| formula | symmetry | theory | computed direct gap E_g,dir [eV] |
|---|---|---|---|
| HgZn4S5 | I-4m2 | GGA-PBEsol | 1.225 |